DFT results

* LiTlI2 (Cmcm): DFT-PBEsol mean electron mass 0.38 m_e
* CdAlSbS (R3m): MS-PBEl mean electron mass 0.15 m_e